Within r2SCAN+rVV10, the etch step *NH + HI(g) → I (on 1 Ga) + *NH-H (HI splitting its H-I bond) on GaN(10-10), with one F on each top Ga and one H on each top N (0.99 nm² cell) is found to have a N-H distance at the transition state (a bond that the reaction forms) of 1.22 Å, a I-H distance at the transition state (a bond that the reaction breaks) of 1.97 Å and a lower bound on the transition state's imaginary frequency of 484 cm-1.